DFT results

formula  symmetry  method  remark  result
Rb3YAc2S6  #12  r²SCAN+rVV10 shifted to the HSE06 gap  -  refractive index in the long-wavelength limit 2.08; high-frequency dielectric constant ε_∞ 4.33; refractive index n (λ = 589 nm) 2.17; birefringence in the long-wavelength limit 0.083; birefringence value (Δn) at λ = 589 nm 0.102; ν_d 17
Rb3UF8  #139  r²SCAN+U  -  energy above the convex hull 0.0 meV/atom; mass per unit volume 4.65 g/cc
LaCu2Sn2  #129  DFT-r2SCAN  -  ΔH_f -0.5 eV per atom
Zr2MoB2  #127  DFT-r2SCAN  -  average Bader charge of Zr 1.52 e; average Bader charge of Mo -0.33 e; average Bader charge of B -1.36 e
K2LiPuCl6  #14  r²SCAN+U  -  V/N 27 Å^3/atom
Sn2NbCl8  C2/m  r²SCAN+rVV10 shifted to the HSE06 gap  -  theoretical absorption onset energy minus bandgap 0.19 eV; E_onset (direct absorption, α = 10/μm) 2.75 eV; linear absorption coefficient (direct transitions, 589 nm) 0.23 per μm; ideal solar cell efficiency η (thickness L = 0.5 μm, direct absorption) 11.4 %
V6Ga5  #194  DFT-r2SCAN  -  nearest-neighbour Ga–Ga distance 2.55 angstrom; nearest-neighbour V–V distance 2.55 angstrom; shortest V–Ga bond length 2.56 angstrom
Cs2CaCe2Se6  #12  r²SCAN+rVV10  -  magnitude of C_Q(Ca) 0.957 MHz; max. NQR freq. (Ca) 0.204 MHz; principal component of the electric field gradient at the cerium site 5.22 ×10²¹ V/m²; Ce-site field-gradient asymmetry parameter 0.05
HgCdTe2  I-42d  r²SCAN+rVV10  -  Hg 5d orbital occupancy per atom 10; centroid of the occupied Hg 5d PDOS (E_VBM = 0) -6.82 eV; Cd 4d orbital occupancy per atom 10; centroid of the occupied Cd 4d PDOS (E_VBM = 0) -8.52 eV; Te 5s orbital occupancy per atom 1.9; centroid of the occupied Te 5s PDOS (E_VBM = 0) -11.10 eV
NiSn  #55  DFT-r2SCAN  -  C_abs/V of a small sphere in water (400–700 nm) 17 μm²/μm³; C_abs/V of a small sphere in water (700–1350 nm) 5.8 μm²/μm³
Gd5Y11O24  #1  DFT-r2SCAN  -  hole effective density of states (Nv) at room temperature 2.7e+20 cm^-3; spacing between the uppermost valence band and the next one of like spin 0.01 eV; energy distance to the opposite-spin VBM 0.08 eV
SnGe2O6  #15  DFT-r2SCAN  -  bulk elastic modulus 78 GPa
Ba3TaAs4  #62  r²SCAN+rVV10  -  principal component of the electric field gradient at the tantalum site 12.2 ×10²¹ V/m²; Ta-site field-gradient asymmetry parameter 0.28; magnitude of C_Q(Ta) 934 MHz; max. NQR freq. (Ta) 198 MHz
ScZnIn2  Ama2  DFT-r2SCAN  -  λ_dip (reflectance) 410 nm; minimum reflectance of the dip 53 %
Ca2PuTe3  #71  r²SCAN+rVV10  -  theoretical band gap E_g 0.0 eV
BaIn11Ga  C2/m  DFT-r2SCAN  -  Drude plasma frequency 5.38 eV; rms Fermi velocity ⟨v_F²⟩^(1/2) 8.44 ×10⁵ m/s; product of resistivity and mean free path 15.2 ×10⁻¹⁶ Ω m²; minimum unscreened plasma frequency 5.25 eV; largest principal plasma frequency 5.52 eV; resistivity scaling figure of merit ρλ for the best axis 14.7 ×10⁻¹⁶ Ω m²
Ba2Mg3In2  #12  DFT-r2SCAN  metallic, and in good metals electrons carry most of the heat  K/μ 1.71; v_l 3.45 km/s; shear wave velocity 1.98 km/s; v_m 2.19 km/s; Debye characteristic temperature 204 K; minimum lattice thermal conductivity 0.40 W/(m K)
NaNi(NO3)2  #148  r²SCAN+U  -  net magnetic moment μ 0.1 μB/atom
AlCrF6  #163  r²SCAN+U  -  shortest Al–F bond length 1.81 angstrom; shortest Cr–F bond length 1.92 angstrom
AcAlRuO6  #163  DFT-r2SCAN  -  spacing between the uppermost valence band and the next one of like spin 0.00 eV
Ca6Bi2AsP  #14  r²SCAN+rVV10  -  electron density-of-states effective mass 0.22 m0; electron effective density of states (Nc) at room temperature 2.7e+18 cm^-3; CB1–CB2 separation 0.02 eV; hole effective mass 0.65 m0; density of states effective mass of holes 0.71 m0; hole effective density of states (Nv) at room temperature 1.5e+19 cm^-3
Ca8Sn2Ge  C2/m  DFT-r2SCAN  -  density of states at the Fermi energy 0.51 per eV per atom
MgCo2B6  #71  DFT-r2SCAN  -  λ_dip (reflectance) 400 nm; minimum reflectance of the dip 28 %
ZnGa2SeS3  P1  DFT-r2SCAN  -  shear modulus 30.7 GPa; elastic modulus (E) 76.3 GPa; Poisson's ratio (μ) 0.24; mass per unit volume 4.14 g/cc; inverse volume compressibility 49.4 GPa; universal anisotropic index 0.93
C12H12F4O8Zn  #2  r²SCAN+rVV10  -  Bader volume averaged over Zn sites 8.9 Å^3; Bader volume averaged over H sites 4.7 Å^3; Bader volume averaged over C sites 7.6 Å^3; Bader volume averaged over O sites 14.9 Å^3; Bader volume averaged over F sites 15.0 Å^3
TlHgUBr6  #163  r²SCAN+U  -  U 5f orbital occupancy per atom 2.7; centroid of the occupied U 5f PDOS (E_VBM = 0) -1.85 eV; Br 4p orbital occupancy per atom 5.2; centroid of the occupied Br 4p PDOS (E_VBM = 0) -2.47 eV
La2MgCu4Zn3  #115  DFT-r2SCAN  -  imaginary part of the interband dielectric function at 3 eV 6.3; imaginary part of the interband dielectric function at 5 eV 5.2
Cs2BaPb2Se4  C2/m  r²SCAN+rVV10  -  electron effective mass m* 0.38 m0
Cs2Pu2O7  #12  DFT-r2SCAN  -  electron effective mass m* 10.00 m0
NiPdNpO6  #163  r²SCAN+U  -  ab-plane hole mass 14 m0; hole mass parallel to the c-axis 6.9 m0
Fe6Pd5Pt  #71  DFT-r2SCAN  -  iron 3d density of states at the Fermi energy per eV per iron atom 0.79; palladium 4d density of states at the Fermi energy per eV per palladium atom 0.17; platinum 5d density of states at the Fermi energy per eV per platinum atom 0.18
Ni15RhZn4  #123  DFT-r2SCAN  -  average Bader charge of Ni -0.06 e; average Bader charge of Rh -0.29 e; average Bader charge of Zn 0.31 e